SrAlSbO4 (P21/c)
functional: DFT-r2SCAN
volume: 15 Å³ per atom

Sc2ZrNbN5 (P-1), without spin polarization
functional: DFT-r2SCAN
volume: 13 Å³ per atom

Sr3MgGeP4 (Pnna)
functional: DFT-r2SCAN
volume: 27 Å³ per atom

AlB (C2)
functional: DFT-r2SCAN
volume: 11 Å³ per atom